Computed values

Task: estimate the HSE06 + one-dimensional multiphonon theory result for Zr on Hf's site next to a vacancy of O in monoclinic HfO2 [P21/c] (on the O site with 4 Hf neighbours at a mean 2.20 Å, net spin 1 μB at charge +1 and 0 μB at charge 0, in a metastable form at charge +1) (remark: other routes probably dominate; such values missed their lab check badly, and real capture can be far faster).
Answer: direct multiphonon electron capture cross-section at 300 K, charge state +1 3.4e-17 cm², direct multiphonon electron capture cross-section at 150 K, charge state +1 1.3e-17 cm², direct multiphonon electron capture cross-section at 450 K, charge state +1 1e-16 cm², C_n (300 K, direct multiphonon capture, defect charge q = +1 before capture) 3.2e-10 cm³/s and activation energy of the electron capture cross-section near 300 K, charge state +1 0.06 eV

Task: estimate the HISS + one-dimensional multiphonon theory with HSE06 coupling result for nitrogen-site oxygen (O_N) in beta-Si₃N₄ [No. 176] (N site in a shell of 3 Si, mean radius 1.74 Å, charge states -2 and -3 with net moments of 1 μB and 0 μB respectively, the -3 state being metastable) (remark: it has rearranged away from the named sites; one charge is never the lowest (negative U); the repulsion is overstated; such values missed their lab check badly, and real capture can be far faster).
Answer: direct multiphonon electron capture cross-section at 300 K, charge state -2 2e-20 cm²

Q: What does HSE06 + one-dimensional multiphonon theory give for aluminum-site ruthenium (Ru_Al) in α-Al₂O₃ (total magnetic moment 1 μB for q = -4 and 0 μB for q = -5) (remark: one charge is never the lowest (negative U); an unsure charge correction; the repulsion is overstated; such values missed their lab check badly, and real capture can be far faster)?
A: The direct multiphonon electron capture cross-section at 300 K, charge state -4 is 1.3e-22 cm², the direct multiphonon electron capture cross-section at 450 K, charge state -4 is 1.7e-21 cm², the C_n (300 K, direct multiphonon capture, defect charge q = -4 before capture) is 2.4e-15 cm³/s and the activation energy of the electron capture cross-section near 300 K, charge state -4 is 0.18 eV.

Task: estimate the HSE06 + one-dimensional multiphonon theory result for an indium vacancy defect (v_In) in InGaZnO₄ [No. 10] (with an ordered cation distribution, In sublattice site surrounded by 6 O at 2.19 Å on average, net spin moment 2 μB when the charge is -1 and 1 μB when it is -2) (remark: one charge is never the lowest (negative U); the carrier changes its orbital on the way; from an extrapolated curve; such values missed their lab check badly, and real capture can be far faster).
Answer: direct multiphonon electron capture cross-section at 300 K, charge state -1 1.9e-18 cm², direct multiphonon electron capture cross-section at 150 K, charge state -1 3.9e-19 cm², direct multiphonon electron capture cross-section at 450 K, charge state -1 4e-18 cm², C_n (300 K, direct multiphonon capture, defect charge q = -1 before capture) 4.4e-11 cm³/s and activation energy of the electron capture cross-section near 300 K, charge state -1 0.05 eV

Q: What does HISS + one-dimensional multiphonon theory with HSE06 coupling give for Li on Ga's site next to a vacancy of N in wurtzite GaN [P63mc] (net spin 0 μB at charge +1 and 1 μB at charge 0) (remark: one charge is never the lowest (negative U); from an extrapolated curve; such values missed their lab check badly, and real capture can be far faster)?
A: The direct multiphonon electron capture cross-section at 300 K, charge state +1 is 2.3e-16 cm².

Q: What does r2SCAN + one-dimensional multiphonon theory with HSE06 coupling give for the gold-indium pair (Au_Si–In_Si) in diamond cubic Si (total magnetic moment 2 μB for q = 0 and 1 μB for q = -1) (remark: the spin is unsure; a lower electronic state was found; from an extrapolated curve; other routes probably dominate; such values missed their lab check badly, and real capture can be far faster)?
A: The direct multiphonon electron capture cross-section at 300 K, charge state 0 is 7.7e-20 cm².

Q: What does HSE06 + one-dimensional multiphonon theory give for zirconium-site cobalt (Co_Zr) in monoclinic ZrO₂ [No. 14] (total magnetic moment 5 μB for q = +2 and 4 μB for q = +1) (remark: the same atoms are lower as another defect; the spin is unsure; the host also self-traps holes; such values missed their lab check badly, and real capture can be far faster)?
A: The σ_p (direct multiphonon, 300 K, q = +1) is 9e-19 cm², the σ_p (direct multiphonon, 150 K, q = +1) is 5.4e-20 cm², the σ_p (direct multiphonon, 450 K, q = +1) is 3.8e-18 cm², the nonradiative hole capture coefficient at 300 K, direct multiphonon emission, for a centre initially in charge state +1 is 5.8e-12 cm³/s and the thermal activation energy of σ_p near 300 K, hole capture by the defect in charge state +1 is 0.10 eV.

Task: estimate the HSE06 + one-dimensional multiphonon theory result for Pd on Zn's site in wurtzite ZnO [P63mc] (net spin 3 μB at charge +1 and 2 μB at charge 0) (remark: such values missed their lab check badly, and real capture can be far faster).
Answer: σ_p (direct multiphonon, 300 K, q = 0) 9e-16 cm², σ_p (direct multiphonon, 150 K, q = 0) 5.6e-16 cm², σ_p (direct multiphonon, 450 K, q = 0) 1.2e-15 cm², nonradiative hole capture coefficient at 300 K, direct multiphonon emission, for a centre initially in charge state 0 8.1e-09 cm³/s and thermal activation energy of σ_p near 300 K, hole capture by the defect in charge state 0 0.02 eV

Task: estimate the HISS + one-dimensional multiphonon theory with HSE06 coupling result for the phosphorus-hydrogen pair (P_Si–Hᵢ) in 4H-SiC [No. 186] (Si_h site, net magnetic moment 1 μB at q = +1 and 0 μB at q = 0, not the lowest-energy form but a metastable one at q = +1) (remark: one charge is never the lowest (negative U); such values missed their lab check badly, and real capture can be far faster).
Answer: σ_p (direct multiphonon, 300 K, q = 0) 9.4e-16 cm²

Task: estimate the r2SCAN + one-dimensional multiphonon theory with HSE06 coupling result for the sulfur-vacancy pair (S_O–v_O) in α-quartz SiO₂ (total magnetic moment 1 μB for q = +1 and 0 μB for q = 0, metastable configuration at q = 0) (remark: one charge is never the lowest (negative U); other routes probably dominate; such values missed their lab check badly, and real capture can be far faster).
Answer: direct multiphonon electron capture cross-section at 300 K, charge state +1 4.6e-15 cm²

Task: estimate the DD-r2SCAN + one-dimensional multiphonon theory with HSE06 coupling result for gallium-site mercury (Hg_Ga) in beta-Ga₂O₃ (Ga site type: 6 × O at mean 2.00 Å, spin polarization 1 μB at q = 0 and 0 μB at q = -1) (remark: the host also self-traps holes; from an extrapolated curve; other routes probably dominate; near or past the s-wave limit, so it only shows fast capture; such values missed their lab check badly, and real capture can be far faster).
Answer: σ_p (direct multiphonon, 300 K, q = -1) 3.5e-18 cm²